Computed values

Cu3CoS4 (P-43m)
functional: r2SCAN
mean spins with what they induce (Co): 3.57 μB

Sr3Cr2ZrO9 (C2)
functional: r2SCAN+U
mean spins with what they induce (Cr): 2 μB